RuNbO4 in P-42_1m, #113 was studied in HISS, where its calculated energy gap equals 0.0 eV.
The (110) face of ScNiCu in I4mm, #107 (film thickness 11.3 Å) was studied in DFT-HSE06, where its calculated energy gap equals 0.0 eV.
Within HSEsol+SOC, the (110) surface of ZrAuGa in Pnma (6.9 Å film) is found to have a calculated energy gap of 0.0 eV.
Within DFT-HSE06, a (100) film of ZrAuCu (about 8 Å thick) is found to have a calculated energy gap of 0.0 eV.
K3H2F in Immm was studied in r²SCAN+rVV10, where its calculated energy gap equals 4.2 eV.
Within DFT-PBEsol, the (110) face of ordered TiIn0.5Ga0.5 in P4/mmm, #123 (film thickness 8.1 Å) is found to have a calculated energy gap of 0.0 eV.
InVO4 in I41/a was studied in DFT-HSE06, where its calculated energy gap equals 3.2 eV.
Within DFT-HSE06, MgAu8Ga2 in C2/m, #12 is found to have a calculated energy gap of 0.0 eV.
Within HSEsol, a sheet of Sb6S3Se2Te4 in Cm, #8 (number of layers: 2) is found to have a calculated energy gap of 0.8 eV.
The (10-10) face of PbSnSSe in R-3m, #166 (film thickness 4.8 Å) was studied in DFT-r2SCAN (remark: doubtful: a label or description may not fit the structure that was computed), where its calculated energy gap equals 0.9 eV.
Within DFT-r2SCAN, BaSrO4 in Cmmm is found to have a calculated energy gap of 3.1 eV.
The (10-10) face of InBiO2 in P6_3/mmc, #194 (film thickness 14.5 Å) was studied in DFT-HSE06, where its calculated energy gap equals 0.0 eV.
Within HISS, the (11-20) face of PdPt2NiGe2 in P3m1, #156 (film thickness 4.0 Å) is found to have a calculated energy gap of 0.0 eV.
The (001) face of K2Pd3Te4 in Fmmm, #69 (film thickness 13.5 Å) was studied in GW (G₀W₀@r²SCAN), where its calculated energy gap equals 1.5 eV.
Within DFT-HSE06, the (11-20) face of Rb4PtAs2 in R-3m, #166 (film thickness 8.7 Å) is found to have a calculated energy gap of 0.0 eV.
The (100) surface of Zr2Co2Sn in P4/mbm (3.5 Å film) was studied in DFT (LDA), where its calculated energy gap equals 0.0 eV.